Calculated properties

ordered CsCl₀.₂Br₀.₈ (space group I4/m), (100) surface, d_slab = 5.6 Å / DFT (PBEsol) / electron affinity (EA): 1.32 eV
ordered Sc₀.₅Al₀.₅N (space group P4/mmm), (110) surface, d_slab = 8.6 Å / HSEsol / electron affinity (EA): 1.77 eV
B3 AlAs, (110) surface, d_slab = 12.2 Å / r2SCAN+rVV10 / electron affinity (EA): 4.31 eV [observed: AlAs (zincblende, F-43m): electron affinity = 3.5 eV (298 K)]
In5P2As3 (space group R3m), (11-20) surface, 4.2 Å film / DFT-LDA / electron affinity (EA): 3.72 eV
Lu₂Si₃N₄O₃ (space group P-42₁m), (100) surface, d_slab = 3.8 Å / DFT (PBE) / electron affinity (EA): 2.85 eV
ordered Mg₀.₅Zn₀.₅Se (space group P3m1), (11-20) surface, d_slab = 8.3 Å / DFT (PBE) / electron affinity (EA): 3.68 eV
cubic CdTe (space group F-43m), (110) surface, d_slab = 9.1 Å / DFT (PBEsol) / electron affinity (EA): 3.77 eV [observed: CdTe (F-43m): electron affinity = 4.4 eV (approximate value)]
BaZnF₄ (barium zinc fluoride) (space group Cmc2₁), (110) surface, d_slab = 4.0 Å / PBE0@PBE / electron affinity (EA): 1.17 eV
SrAgAs (space group P63/mmc), (11-20) surface, 4.4 Å film / r2SCAN meta-GGA / electron affinity (EA): 3.01 eV
SnGe (space group P63mc), (10-10) surface, 11.1 Å film, hydrogen-capped / DFT-LDA / electron affinity (EA): 4.00 eV
GeSi₂C₂Sn (space group P3m1), (11-20) surface, d_slab = 3.5 Å / DFT (PBEsol) / electron affinity (EA): 4.17 eV
Al₄P₂AsSb (space group R3m), (11-20) surface, d_slab = 10.1 Å / PBEsol+D3(BJ) / electron affinity (EA): 4.54 eV
ordered In₀.₅Ga₀.₅S (space group P-3m1), isolated sheet, 2-layer slab / HSEsol / electron affinity (EA): 4.38 eV
2H-WTe₂ (space group P6₃/mmc), isolated sheet, 3-layer slab / HSE06@PBE / electron affinity (EA): 3.42 eV
LiNbO3-type MgSiO₃, (11-20) surface, d_slab = 4.9 Å / DFT (PBE) / electron affinity (EA): 3.05 eV
ordered Sn₀.₅Ge₀.₅S, Al substituting for Sn in a sheet, x_Al = 25% / PW91 (remark: doubtful) / electron affinity (EA): 4.34 eV
WMoS2Se2 (space group Cm), sheet, 1 layer / HSE06@PBE (remark: doubtful) / electron affinity (EA): 3.18 eV
Bi₃SbTe₆ (space group Pm), isolated sheet, 1-layer / PBE+D3(BJ) / electron affinity (EA): 4.27 eV
Al₃P₂As (space group Imm2), (010) surface, d_slab = 17.6 Å / DFT (PBEsol) / electron affinity (EA): 4.62 eV
Zn₂SO (space group Cm), (010) surface, d_slab = 5.2 Å / DFT (PBE) / electron affinity (EA): 3.94 eV
Bi₂O₂Se (space group I4/mmm), (101) surface, d_slab = 11.2 Å / LAK / electron affinity (EA): 2.84 eV
GaAs (gallium arsenide), slab cut parallel to the (10-10) plane, thickness ~10 Å, Sb replacing the outermost As atoms / r2SCAN meta-GGA / electron affinity (EA): 3.82 eV
zincblende Si₀.₅Ge₀.₅, (110) surface, slab thickness 9.9 Å, H-passivated / WC / electron affinity (EA): 3.39 eV
AuAsTe₂ (space group P3m1), (11-20) surface, d_slab = 7.0 Å / DFT (PBE) / electron affinity (EA): 4.18 eV
ordered PbS₀.₅Se₀.₅ (space group R-3m), (11-20) surface, d_slab = 8.5 Å / DFT-LDA / electron affinity (EA): 3.65 eV
In₃AlGa₂S₃Se₃ (space group Cm), isolated sheet, 1-layer / PBE0@PBE (remark: doubtful) / electron affinity (EA): 3.62 eV
CsInSe₃ (cesium indium selenide) (space group P2₁/c), (010) surface, d_slab = 11.8 Å / HSE06@PBE / electron affinity (EA): 2.74 eV
ZrS₂ (zirconium sulfide) (space group P2₁/c), (001) surface, d_slab = 15.6 Å / r2SCAN meta-GGA / electron affinity (EA): 4.41 eV
Ge₄H, isolated sheet, H → F in the outermost H layer / LAK / electron affinity (EA): 6.65 eV
Pt₃Se₅S (space group R3), isolated sheet, 1-layer / PBE+D3(BJ) (remark: doubtful) / electron affinity (EA): 4.45 eV
ordered W₀.₅Mo₀.₅Te₂ (space group Cm), isolated sheet, 2-layer slab / r2SCAN meta-GGA (remark: doubtful) / electron affinity (EA): 3.84 eV
ordered Ge₀.₂₅Si₀.₇₅ (space group R3m), (11-20) surface, slab thickness 5.9 Å, H-passivated / HSE06@PBE / electron affinity (EA): 3.05 eV